{"compound": "CrMnB4", "space_group": "P6/mmm", "method": "r2SCAN", "site moments (Cr) [μB]": -2.17, "site moments (Mn) [μB]": 2.88}
{"compound": "Nb3Fe8Al", "space_group": "P3m1", "method": "r2SCAN", "site moments (Al) [μB]": -0.11}
{"compound": "MgHgUI6", "space_group": "P312", "method": "r²SCAN+rVV10", "site moments (U) [μB]": 2.10, "site moments (I) [μB]": -0.03}
{"compound": "CoPd8Zn2", "space_group": "C2/m", "method": "r2SCAN", "site moments (Co) [μB]": 2.33}
{"compound": "Pu4C2Br5", "space_group": "C2/m", "method": "r²SCAN+rVV10", "site moments (C) [μB]": -0.10}
{"compound": "Rb3AmO4", "space_group": "P2/c", "method": "r2SCAN", "site moments (Am) [μB]": 3.97}
{"compound": "LiPuZrS4", "space_group": "Imma", "method": "r2SCAN", "site moments (Pu) [μB]": 4.66, "site moments (Zr) [μB]": 0.06}
{"compound": "CoIrAsO6", "space_group": "P-31c", "method": "r²SCAN+U", "site moments (Co) [μB]": 2.60, "site moments (Ir) [μB]": -0.72, "site moments (O) [μB]": -0.11}